Calculated properties

Calculations on Al2Ga2SiO8 in C2/m with N12 (remark: doubtful: it includes the strain energy of another functional's geometry) yield an energy of mixing from Al4SiO8 and Ga4SiO8 in the C2/m structure of -10.27 meV/atom.